cubic CaSiO3 perovskite (space group Pm-3m), +3% biaxial strain in the (110) plane / r2SCAN / total (electronic + ionic) dielectric constant 29.7; vs lab value: unstrained CaSiO3 (wollastonite, P-1): static permittivity 6.2
monoclinic Sr3Ba3As2PBr3 (space group Cm), +3.6% (010) biaxial strain / PBEsol (remark: doubtful) / total (electronic + ionic) dielectric constant 16.4
NiAs-type MgTe (space group P63/mmc), +1.5% biaxial strain in the (0001) plane, other dimensions held / r2SCAN / total (electronic + ionic) dielectric constant 20.4; vs lab value: unstrained MgTe (β, wurtzite, P63mc): static permittivity 6.1
orthorhombic Si2CN4 (space group Aea2), +1% (001) biaxial strain / PBEsol / total (electronic + ionic) dielectric constant 6.7
tetragonal AlSr2O3H (space group I4mm), -1.5% (110) biaxial strain / PBEsol / total (electronic + ionic) dielectric constant 11.6
SrB2SiS6 (space group P1) / PBEsol / total (electronic + ionic) dielectric constant 12.1
tetragonal NaRbSe (space group P4/nmm) / PBEsol / total (electronic + ionic) dielectric constant 8.7
monoclinic In2AgNaS2Te2 (space group C2) / r2SCAN / total (electronic + ionic) dielectric constant 9.8
monoclinic PbS (space group P2_1/m), 1.5 GPa / r2SCAN (remark: doubtful) / total (electronic + ionic) dielectric constant 32.5; vs lab value: PbS (cubic, Fm-3m) at ambient pressure: static permittivity 175
cubic Zn3CaO4 (space group P-43m) / PBEsol / total (electronic + ionic) dielectric constant 9.2
YScIn2N4 (space group P-42m) / r2SCAN / total (electronic + ionic) dielectric constant 11.8
rhombohedral Al3GaBP5 (space group R3m), +1% (0001) biaxial strain / PBEsol (remark: doubtful) / total (electronic + ionic) dielectric constant 11.5
monoclinic AgBTe2 (space group Cc), 4 GPa / r2SCAN (remark: doubtful: it relaxed to a cell whose proportions differ from the given one's by over 8%) / total (electronic + ionic) dielectric constant 13.5
hexagonal YSF (space group P6_3mc) / PBEsol / total (electronic + ionic) dielectric constant 11.9
rhombohedral Cd2SrTeO6 (space group R-3) / PBEsol / total (electronic + ionic) dielectric constant 17.1
tetragonal Zn2CdMg2S5 (space group I-4m2), +1.5% (001) biaxial strain / PBEsol / total (electronic + ionic) dielectric constant 8.3
Sr2InNbO6 (space group Fm-3m) / r²SCAN+D3(BJ)-ATM / total (electronic + ionic) dielectric constant 103.8; vs lab value: Sr2InNbO6 (phase not stated): static permittivity 26 (ceramic, microwave frequency)
GaPOS3 (space group P1), -2.4% uniaxial strain along [001] / r2SCAN / total (electronic + ionic) dielectric constant 7.2
SrCa5P3At3 (space group Cm), at 1.5 GPa / r2SCAN / total (electronic + ionic) dielectric constant 11.0
monoclinic Bi3AuO6 (space group P2/m) / PBEsol (remark: doubtful) / total (electronic + ionic) dielectric constant 32.9
Mg2GeO4 (space group Fd-3m), +2% biaxial strain in the (001) plane / r2SCAN / total (electronic + ionic) dielectric constant 8.5
baddeleyite-type TaNO, +2% (001) biaxial strain / r2SCAN / total (electronic + ionic) dielectric constant 27.8
tetragonal InBiO2S (space group P4mm), with the lattice vectors of BiGaO2S / r²SCAN+D3(BJ) / total (electronic + ionic) dielectric constant 22.8
orthorhombic SnSrO3 (space group Imma), shear strain of +4.5% between the [001] and [100] directions / r2SCAN / total (electronic + ionic) dielectric constant 16.7; vs lab value: unstrained SnSrO3 (Pnma): static permittivity 12 (ceramic)
monoclinic NbLaO4, -1% (010) biaxial strain / r2SCAN / total (electronic + ionic) dielectric constant 25.2; vs lab value: unstrained NbLaO4 (C2/c): static permittivity 19.3 (microwave dielectric ceramic)
AgAlSe2 (space group R-3m) / PBEsol / total (electronic + ionic) dielectric constant 11.0
MgIn2SeSTe2 (space group P1) / PBEsol (remark: doubtful) / total (electronic + ionic) dielectric constant 11.1
orthorhombic Sn2OFBr (space group Cmme) / PBEsol / total (electronic + ionic) dielectric constant 55.8
rhombohedral AlScBi2O6 (space group R3), +0.75% (0001) biaxial strain / r2SCAN / total (electronic + ionic) dielectric constant 39.8
orthorhombic Zn2Li2RbCsO4 (space group C222) / PBEsol / total (electronic + ionic) dielectric constant 15.2
tetragonal CdBeSi2P4 (space group I-4) / r²SCAN+D3(BJ) / total (electronic + ionic) dielectric constant 11.1
tetragonal Ba4H4At3I (space group I4mm) / r2SCAN / total (electronic + ionic) dielectric constant 10.0